Simulation summary

ZrSSe-on-GaSe bilayer, AbbA CaB stacked, with the ZrSSe layer ordered S-Zr-Se upward, sites lettered from the bottom, anions in capitals, strained to a common lattice by r2SCAN+rVV10 (remark: not checked against measurements) → energy relative to AbbA BcA stacking 13.27 meV per unit cell, interlayer spacing between the facing atomic planes 3.220 Å, electrostatic potential step (vacuum above minus below) -71.1 mV, interlayer shear mode of rigid layers 11.8 cm-1, interlayer breathing mode of rigid layers 28.0 cm-1, electron transfer from the lower layer to the upper 0.05 ×10¹² cm⁻²